First-principles data

We ran r²SCAN on monoclinic CuInSr in #12 and found that its interband contribution to ε_2 at 3 eV is 8.5 and its interband contribution to ε_2 at 5 eV is 3.4. When trigonal Ca3Mg4Sr2 in #164 is calculated with r²SCAN, the interband contribution to ε_2 at 0.5 eV is 52, the interband contribution to ε_2 at 0.75 eV is 28, the interband contribution to ε_2 at 1 eV is 24, the interband contribution to ε_2 at 1.25 eV is 13, the interband contribution to ε_2 at 1.5 eV is 7.9 and the interband contribution to ε_2 at 2 eV is 6.8. We ran r²SCAN on tetragonal Ba2In3MgSn4 in #115 and found that its interband contribution to ε_2 at 0.5 eV is 29, its interband contribution to ε_2 at 0.75 eV is 24, its interband contribution to ε_2 at 1 eV is 19, its interband contribution to ε_2 at 1.25 eV is 16, its interband contribution to ε_2 at 1.5 eV is 19 and its interband contribution to ε_2 at 2 eV is 26. We ran r²SCAN on orthorhombic Ag4CaY in #65 and found that its interband contribution to ε_2 at 0.5 eV is 18, its interband contribution to ε_2 at 0.75 eV is 16, its interband contribution to ε_2 at 1 eV is 15, its interband contribution to ε_2 at 1.25 eV is 20, its interband contribution to ε_2 at 1.5 eV is 20 and its interband contribution to ε_2 at 2 eV is 13. When rhombohedral AmKS2 in #166 is calculated with r2SCAN+rVV10, the interband contribution to ε_2 at 0.5 eV is 2.3, the interband contribution to ε_2 at 0.75 eV is 4.2, the interband contribution to ε_2 at 1 eV is 0.83, the interband contribution to ε_2 at 1.25 eV is 0.65, the interband contribution to ε_2 at 1.5 eV is 0.15 and the interband contribution to ε_2 at 2 eV is 1.4. When Ba2CuAu3Sb4 in P-4m2 is calculated with r2SCAN+rVV10, the interband contribution to ε_2 at 3 eV is 13 and the interband contribution to ε_2 at 5 eV is 7.5. When rhombohedral Al3PdSr2 in #166 is calculated with r²SCAN, the interband contribution to ε_2 at 0.5 eV is 50, the interband contribution to ε_2 at 0.75 eV is 33, the interband contribution to ε_2 at 1 eV is 44, the interband contribution to ε_2 at 1.25 eV is 29, the interband contribution to ε_2 at 1.5 eV is 22 and the interband contribution to ε_2 at 2 eV is 13. We ran r²SCAN on hexagonal Ba2CaZn6 in #191 and found that its interband contribution to ε_2 at 0.5 eV is 79, its interband contribution to ε_2 at 0.75 eV is 37, its interband contribution to ε_2 at 1 eV is 28, its interband contribution to ε_2 at 1.25 eV is 21, its interband contribution to ε_2 at 1.5 eV is 18 and its interband contribution to ε_2 at 2 eV is 7.5. When Ti4CP2N in P-3m1 is calculated with r²SCAN, the interband contribution to ε_2 at 3 eV is 14 and the interband contribution to ε_2 at 5 eV is 9.9. When orthorhombic Pd4Sc3Si6Y2 in #71 is calculated with r²SCAN, the interband contribution to ε_2 at 0.5 eV is 39, the interband contribution to ε_2 at 0.75 eV is 27, the interband contribution to ε_2 at 1 eV is 24, the interband contribution to ε_2 at 1.25 eV is 19, the interband contribution to ε_2 at 1.5 eV is 19 and the interband contribution to ε_2 at 2 eV is 18. We ran r²SCAN on orthorhombic CuSZr3 in #63 and found that its interband contribution to ε_2 at 0.5 eV is 74, its interband contribution to ε_2 at 0.75 eV is 31, its interband contribution to ε_2 at 1 eV is 25, its interband contribution to ε_2 at 1.25 eV is 27, its interband contribution to ε_2 at 1.5 eV is 24 and its interband contribution to ε_2 at 2 eV is 18. When orthorhombic Al5Au3Y2 in #72 is calculated with r²SCAN, the interband contribution to ε_2 at 3 eV is 15 and the interband contribution to ε_2 at 5 eV is 7.2.